Computed values

Task: estimate the HSE06 on r2SCAN+rVV10 geometries result for a free-standing HfO2 slab (parent phase: tetragonal P42/nmc, orientation: (001), cation layers: 6) (indices for (a, b, c) = (3.6, 3.6, 5.2) Å, 1 NH3(ads) per 25 Å² on each side) (remark: not checked against measurements; the film left that phase as it relaxed, and what it became depends on the search; sensitive to the arrangement of H; the k-mesh can miss a band edge).
Answer: mean ionization potential (IP) of the top and bottom surfaces 6.62 eV, electron affinity referenced to the mean vacuum level of the two surfaces 1.37 eV and computed energy gap (counting any surface states) 5.26 eV